Computed values

## interstitial H near the interface of Si$_3$N$_4$ on the polar faces of Al$_{0.25}$Ga$_{0.75}$N, 5.8 Å into the Al0.25Ga0.75N from interface 2, the N face, (000-1), of Al0.25Ga0.75N against Si3N4, bonded to 1 N at charge +1, bonded to 3 Al at charge -1
DFT-HSE06 results
remark: one site in one model; the H stays a proton, with its electrons on the stack's own atoms; this method missed its lab check
isotropic Ga-69 hyperfine coupling of the atom with the most spin (charge state 0): 2144.7 MHz

## As vacancy near the interface of pseudomorphic In$_{0.5}$Al$_{0.5}$As on In$_{0.5}$Ga$_{0.5}$As(001), 0.7 Å into the In0.5Ga0.5As from interface 1, at a site bonded to 1 Al + 1 Ga + 2 In
DFT-HSE06 results
remark: one site in one model; this method missed its lab check
isotropic Ga-69 hyperfine coupling of the atom with the most spin (charge state 0): 2001.7 MHz

## an N vacancy with added 2 H near the interface of Al2O3 on GaN(0001), 6.2 Å into the GaN from interface 2, the N face, (000-1), of GaN against Al2O3
DFT-HSE06 results
remark: one site in one model; this method missed its lab check
isotropic Ga-69 hyperfine coupling of the atom with the most spin (charge state 0): 974.9 MHz

## N vacancy plus H close to the interface between SiO$_2$ and a polar face of GaN, 5.9 Å into the GaN from interface 2, the N face, (000-1), of GaN against SiO2
DFT-HSE06 results
remark: one site in one model; the passivant doesn't stay bonded at the defect; its depth differs with its charge; this method missed its lab check
isotropic Ga-69 hyperfine coupling of the atom with the most spin (charge state +3): 162.2 MHz

## oxygen vacancy near the interface between Al$_2$O$_3$ and Ga-terminated GaAs(001), 0.1 Å into the amorphous Al2O3 from interface 2, the lower cation-terminated (001) face of GaAs against Al2O3, at a site bonded to 1 Al + 2 Ga
DFT-HSE06 results
remark: one site in one model; this method missed its lab check
isotropic Ga-69 hyperfine coupling of the atom with the most spin (charge state +1): 449.6 MHz